DFT results

bixbyite In2O3, indium–oxygen divacancy
functional: DFT (r2SCAN)
metastable (1+/0) CTL above the VBM: 0.56 eV
metastable (0/1-) CTL above the VBM: 0.74 eV

monoclinic HfO2 in P21/c, Ba on Hf's site next to Si on Hf's site
functional: hybrid DFT (HSE06)
remark: the host may rearrange around Ba_Hf–Si_Hf(0)
metastable (0/1-) CTL above the VBM: 1.96 eV
metastable (0/1-) CTL below the CBM: 3.72 eV